formula, symmetry, method, remark, energy of mixing from PbAs2O6 and PbSb2O6 in the P-31m structure [meV/atom]
As3O12Pb2Sb, "P312, #149", LDA, doubtful: it includes the strain energy of another functional's geometry, 18.17
AsO6PbSb, "P312, #149", PW91, doubtful: it includes the strain energy of another functional's geometry, 13.71